- cubic GaAs, Nb substitutional on Ga (NbGa), charge state +1, 1 unpaired electron: r2SCAN (remark: sensitive to a small gap between the defect's levels) harmonic niobium–arsenic stretch constant for the 4 closest arsenic atoms 8.7 eV/Å²